Computed values

## amorphous Si3N4 with 4.3 NH2 and 4.3 NH per nm², reaction N-H* + Ru(EtCp)2 → N-Ru(EtCp)* + EtCpH (Ru(EtCp)2 = bis(ethylcyclopentadienyl)ruthenium) at a full inhibitor layer of CF3COOH (bound by CF3COOH + NH2* → C2O2F3* + NH3; 3.4 per nm²), less one molecule per cell,, 1.16 nm² cell, gas at 10 Pa
transition-state theory on ωB97M-V//r2SCAN+rVV10 results
remark: not checked against measurements; its edge-sharing tetrahedra may be unusually reactive; one patch of a glass that a learned potential made; the slab has a lower form; with estimated vibrations
log10 of the net rate per site in s⁻¹ at 150 °C, ignoring competing reactions: -29.5
log10 of the net rate per site in s⁻¹ at 250 °C, ignoring competing reactions: -24.2
log10 of the net rate per site in s⁻¹ at 350 °C, ignoring competing reactions: -20.5

## NH2 adsorbed on the Ru(10-15) surface
RPBE//rev-vdW-DF2 results
remark: the same calculation in rev-vdW-DF2 missed its lab check
formation energy (reference species: NH3(g), H2(g)): -0.83 eV

## SnAuCu (space group I4/mmm)
RPBE results
remark: not checked against measurements
square of the intraband plasma energy along the a axis: 54.8 eV²
ħ²ω_p² (Drude, E ∥ c): 36.2 eV²

## aqueous reaction of [GeF(OH)4]⁻ with H2O to give [GeF(OH)5]²⁻ and H⁺
PBE0-D3(BJ)/SMD//B3LYP-D4 with 12 explicit outer waters results
remark: the same calculation in ωB97M-V/SMD missed its lab check; the method's mean absolute error on like measurements is 2.2 log units
pK_a at 25 °C: 11.3

## wurtzite Al0.83Sc0.17N with 16.7% In on the cation sublattice, stress-free, one quasi-random Al32Sc8In8N48 cell, uniform polarization reversal through the layered hexagonal structure
r2SCAN+rVV10 results
volume per cation site (TS): 22.29 Å^3
c/a ratio at the transition state: 1.277
calculated band gap E_g (at the transition state): 2.48 eV

## reaction Ti(N(CH3)2)2(NH3)Cl2* → Ti(N(CH3)2)2Cl2* + NH3* on N/Ti-terminated TiN(100)
RPBE//rev-vdW-DF2 results
remark: this method puts whole depositions too far uphill
ΔE of reaction with adsorbates at infinite separation: 0.10 eV

## TaLiO3 (space group R3c), LiNbO3-type structure, in shear on (01-12) along [01-1-1], other stresses relaxed
RPBE results
true shear stress τ at γ = 1.4%: 1.05 GPa
true shear stress τ at γ = 3.5%: 2.58 GPa
true shear stress τ at γ = 5.2%: 3.81 GPa
true shear stress τ at γ = 6.1%: 4.41 GPa
true shear stress τ at γ = 7%: 5.00 GPa
true shear stress τ at γ = 8.8%: 6.08 GPa

## gas-phase dissociation HfCl(NMe2)2 → Hf(NMe2)2 + Cl
ωB97M-V//ωB97X-D3(BJ) results
remark: not checked against measurements
BDE at 0 K: 5.14 eV

## PO(a) → O(a) + P(a) dissociation step on the Al-terminated RuAl(100) facet
rev-vdW-DF2 results
remark: this method missed its lab check
energy barrier for the surface reaction from the adsorbed initial state: 0.42 eV

## monolayer MoS2 with 8.6 × 10¹⁴ cm⁻² of its sulfur atoms replaced by fluorine, 1.40 nm² cell
r2SCAN+rVV10 results
remark: a rebuilt layer, which a real surface needn't reach
average Bader charge on added F atoms coordinated to 3 Mo: -0.75 e
mean F-Mo bond length for added fluorine bonded to 3 Mo: 2.237 Å

## Si(O)H⁺ (rearranged structure) + OH⁻ ion-pair channel of electron collisions with Si(O)H(OH) in the gas phase
B2GP-PLYP-D3(BJ)//ωB97X-D3(BJ) results
remark: not checked against measurements
E_th (thermochemical, 0 K): 9.94 eV

## the reaction MoO(OH)Cl2* → MoOCl2* + OH* on Mo/N-terminated β-Mo2N(001)
RPBE//rev-vdW-DF2 results
energy barrier for the surface reaction from the adsorbed initial state: 1.09 eV

## Ru(0001) (bare) versus SiOCH, represented by methylated amorphous SiO2 with 2.8 Si–CH3 and 1.4 OH per nm², initial uptake of bis(ethylcyclopentadienyl)ruthenium after the inhibitor chlorotrimethylsilane (100 Pa; a full layer wherever it stays), precursor at 10 Pa
transition-state theory on rev-vdW-DF2//r2SCAN+rVV10 (no better than guessing on published processes) results
remark: this method missed its lab check on sticking probabilities; first steps on ideal surfaces, not a film's selectivity; one patch of a glass that a learned potential made; the limits are for a further step that takes 1 s or no time; the slab may have a lower form; this approach missed its lab check on selectivity; uptake on Ru(0001) may be too high; uptake on SiOCH may be too high
lower limit of log10 of the uptake-rate ratio Ru(0001)/SiOCH at 150 °C: 19.1
orders of magnitude by which uptake on Ru(0001) is faster than on SiOCH at 150 °C, upper limit: 22.0

## initially clean Mo(110) after adsorption of 14.3 Cl atoms per nm², removal of one surface atom as MoCl5(g), 0.84 nm² cell
rev-vdW-DF2//r2SCAN+rVV10 results
remark: not checked against measurements; a rebuilt layer, which a real surface needn't reach; an upper bound
energy cost of removal at the easiest site found, with any ligands abstracted from the surface: 0.87 eV

## one Pd atom on free-standing monolayer 1T-HfS2 with one S vacancy in the upper face
rev-vdW-DF2 on r2SCAN+rVV10 geometries results
remark: not checked against measurements
activation energy for passing through the sheet from above, starting from the landing site: 2.45 eV
activation energy for passing through the sheet from below, starting from the landing site: 1.08 eV

## pristine monoclinic HfO2(-111), one impact of a neutral 25 eV Ar atom, incident along the normal, on a line that passes 0.83 Å from O 1.0 Å below the top and 1.46 Å from Hf 1.5 Å below the top, slab at 0 K, depths below the host's highest atom, negative above it
r2SCAN molecular dynamics results
remark: one trajectory, not a mean
projectile kinetic energy E_k at time 1.2 fs: 25.03 eV
projectile kinetic energy E_k at time 7.1 fs: 24.99 eV
projectile kinetic energy E_k at time 13 fs: 24.54 eV
projectile kinetic energy E_k at time 19.1 fs: 21.83 eV
projectile kinetic energy E_k at time 25.9 fs: 13.45 eV
projectile kinetic energy E_k at time 36.3 fs: 2.44 eV

## 3C-SiC (F-43m) with Ga on 3.12% of the Si sites (1.5×10²¹ cm⁻³), periodic array of neutral dopants, at the undoped r2SCAN lattice, no spin-orbit coupling
HSE06 on r2SCAN geometries results
remark: not checked against measurements
Fermi energy measured down from the top of the valence band in the dopant-free host with as many holes and a uniform neutralizing background: 0.173 eV

## wurtzite Al0.83Sc0.17N with La on 12.5% of the cation sites, stress-free, one quasi-random Al34Sc8La6N48 cell, single domain
r2SCAN+rVV10 results
remark: not checked against measurements
elastic stiffness C11: 251 GPa
elastic stiffness C12: 136 GPa
elastic stiffness C13: 114 GPa
elastic stiffness C33: 236 GPa
elastic stiffness C44: 77 GPa

## NiCl2 (10-14), reaction Ni* + 2 Cl* + 2 H2O(g) → Ni vacancy + Ni(OH)2(g) + 2 HCl(g) at a top Ni atom (originally bonded to 5 Cl), 1.44 nm² cell
RPBE//r2SCAN+rVV10 results
remark: r2SCAN+rVV10 missed its lab check on which materials etch
ΔE_rxn per atom removed (overall reaction): 2.94 eV

## surface reaction CCHCHC_ads → CHCHC_ads + C_ads over Rh(111)
harmonic transition-state theory on RPBE//rev-vdW-DF2 results
log₁₀ of the forward rate constant k_f (s⁻¹) at 200 °C: -3.3
log₁₀ of the forward rate constant k_f (s⁻¹) at 300 °C: -0.4
log₁₀ of the forward rate constant k_f (s⁻¹) at 400 °C: 1.6
base-10 logarithm of the per-site reverse rate constant in s⁻¹ at 300 °C and unit coverages: 4.2

## Pd(110) substrate with a pseudomorphic Os coating, 3 monolayers
r2SCAN+rVV10 results
remark: the program warned about an electronic state; the slab's magnetism may be an artefact
work function: 4.62 eV
shortest distance between the first layer and substrate Pd atoms: 2.71 Å
Bader atomic charge averaged over the first layer: 0.15 e
absolute Hirshfeld spin moment per atom of the top layer: 0.05 μB
d-band centre of the outermost atomic layer, referenced to the Fermi energy: -1.77 eV

## native copper oxide modeled as Cu2O(100) with 5.6 bridging OH nm⁻², reaction Ru(tmm)(CO)3 → Ru(tmm)(CO)2* + CO (Ru(tmm)(CO)3 = tricarbonyl(trimethylenemethane)ruthenium) at a full inhibitor layer of butylphosphonic acid (bound by BuPO3H2 + OH* → PC4H10O3* + H2O; 5.6 per nm²), less one molecule per cell,, 1.43 nm² cell
optB88-vdW//r2SCAN+rVV10 results
remark: not checked against measurements; a structure isn't fully relaxed; a surface atom is drawn up, over an unknown barrier; from a constrained structure, not a true saddle; the reference layer relaxed to a lower form
E_TS − E(separated reactants): 3.21 eV
activation energy E_a referenced to the adsorbed state: 4.04 eV
transition-state destabilization by the inhibitor (positive if raised), inhibited minus uninhibited surface at their respective best sites: 2.55 eV

## As dangling bond, one As, one Ga and one In backbond, near the Al2O3/In0.5Ga0.5As(001) interface with As-terminated In0.5Ga0.5As, 0.9 Å into the In0.5Ga0.5As from interface 1, the upper As-terminated (001) face of In0.5Ga0.5As against Al2O3
TASK results
remark: one site in one model; one charge is only metastable; the carrier is trapped on other atoms nearby; the same calculation in HSE06 failed its lab check on Si and SiC
defect transition level (+1/0) above E_V of In0.5Ga0.5As: -0.48 eV

## non-crystalline Ga-Zn oxide of metal composition Ga:Zn = 1:1, H atom (neighbours Ga at 1.56 Å (which has 3 O); nearest O at 2.74 and 2.89 Å) at an O vacancy holding two H (charge +2; as one H on metal and a hydroxyl; the missing O was bonded to 2 Ga and 2 Zn; nearest metals Ga at 1.8 Å, Zn at 2.6 Å, Zn at 2.9 Å, Ga at 3.0 Å and Zn at 3.1 Å)
r²SCAN results
remark: such values missed their lab check, which had only other elements; a learned potential made the glass
²H quadrupole coupling C_Q (eQV_zz/h): 0.076 MHz
η (EFG): 0.04